Task: estimate the LDA result for YScTa2O8 in P1 (remark: doubtful: it includes the strain energy of another functional's geometry).
Answer: energy of mixing ΔE_mix (reference states: YTaO4 and ScTaO4, both in space group P21) 10.03 meV/atom